DFT results

amorphous HfO$_2$ with 6.7 F atoms/nm², O atom (bonded to H and C; donating an H bond to F) of intact adsorbed acetic acid, surface concentration Γ = 0.84 nm⁻²
functional: HSE06 ΔSCF on r2SCAN+rVV10 geometries
remark: its lab check passed, but had no case like this; one small patch, and a learned potential made the glass; the surface is metastable, as it has a lower form; at best metastable, as a reacted form is lower; a bond of the surface opens
core-level O 1s binding energy (from the vacuum level of the adsorbate-free surface, calibrated to one measured line): 540.17 eV
core-level O 1s binding-energy shift (relative to the substrate's own line): 4.55 eV

F on O's site in amorphous Ga-Zn oxide (Ga:Zn = 2:1)
functional: DD-PBE0
remark: a learned potential made the glass; not checked against measurements
standard deviation over sites of the Fermi level, counted upwards from the conduction band minimum, at which the ion takes two electrons and parts into a neutral O vacancy and a distant ion (charge +1): 0.22 eV